Crystal  System  Functional  Remark  Zn 2p3/2 BE (vs. E_vac of the adsorbate-free surface, one-point calibration to experiment) [eV]
bare wurtzite ZnO(10-10) surface  surface Zn atom (bonded to O, and to 2 N of the adsorbate; 1.5 Å above the adsorbate-free surface's top heavy atom) beside the adsorbed product of the step Hf(NMe2)3* → Hf(NMe2)2* + NMe2* (earlier: Hf(NMe2)4 dissociates at its bond to NMe2), at a coverage of 0.75/nm²  PBEsol ΔSCF on r2SCAN+rVV10 geometries  its lab check passed, but had no case like this; its calibration, in a metal, may not carry over; the product may have lower forms  1027.34
bare a-InGaZnO4  surface Zn atom (bonded to 3 O, and to Cl of the adsorbate; 1.2 Å below the adsorbate-free surface's top heavy atom) beside intact adsorbed SiCl4, at a coverage of 0.86/nm²  r2SCAN ΔSCF on r2SCAN+rVV10 geometries  its lab check passed, but had no case like this; one small patch, and a learned potential made the glass; its calibration, in a metal, may not carry over; at best metastable, as a reacted form is lower  1028.30